DFT results

Task: estimate the MACE-MPA-0 (machine-learned potential) result for IrLaSiC in P4/nmm, No. 129.
Answer: lowest optical phonon at the zone centre (negative if imaginary) -29.98 cm⁻¹

Q: What does HSE06 hybrid DFT give for Cu2ZrAs2 in P-3m1?
A: The volume is 17.2 Å³/atom.